half-monolayer (2×1) phase of O in triply coordinated sites on Mo(110), surface Mo atom (bonded to H, 2 O and 10 Mo; 1.1 Å below the adsorbate-free surface's top heavy atom) beside reacted SiH2(NHtBu)2 (split into C8H21N2Si (on O) and H (on Mo)), coverage 0.55 per nm² by RPBE ΔSCF on r²SCAN+rVV10 geometries (remark: its lab check passed, but had no case like this; other products may be lower) → Mo 3d5/2 BE (vs. EF, one-point calibration to experiment) 228.22 eV, ΔBE(Mo 3d5/2) vs. the substrate peak 0.33 eV